AgBiLi2 [F-43m, No. 216]
functional: HSE06 with spin-orbit coupling
Eg (HSE06+SOC): 0.00 eV
E_inv (HSE06, negative for inverted bands): -1.16 eV

Ra2AuBi [Fm-3m]
functional: HSE06 with spin-orbit coupling
Eg (HSE06+SOC): 0.72 eV
E_inv (HSE06, negative for inverted bands): 1.22 eV

rock-salt lead(II) telluride
functional: HSE06 with spin-orbit coupling
Eg (HSE06+SOC): 0.19 eV
E_inv (HSE06, negative for inverted bands): 0.19 eV